{"compound": "K2BaW2O8", "space_group": "R-3m", "method": "DFT (r2SCAN)", "V/N [Å³/atom]": 17.3}
{"compound": "GdIr6B3", "space_group": "Pm", "method": "DFT (r2SCAN)", "density ρ [g cm⁻³]": 16.57, "signed distance to the hull of all other phases (positive above) [meV atom⁻¹]": 145, "cohesive energy [eV/atom]": 6.89, "density of states at the Fermi energy [per eV per atom]": 0.44}
{"compound": "Mg4CdTe5", "space_group": "I-4m2", "method": "hybrid DFT (HSE06)", "net spin moment [Bohr magnetons per atom]": 0.00}
{"compound": "Mn5ZrSi8O24", "space_group": "C222", "method": "r2SCAN+U+rVV10", "density ρ [g cm⁻³]": 3.98, "signed distance to the hull of all other phases (positive above) [meV atom⁻¹]": 40}